First-principles data

1. Ta(NH₂)(HI)I* on the N-terminated ε-TaN(101̄1) surface: rev-vdW-DF2 (remark: some starts fell apart, so it may be short-lived) Ta-N bond length within the adsorbate 2.17 Å, longest N-H bond length within the adsorbate 1.03 Å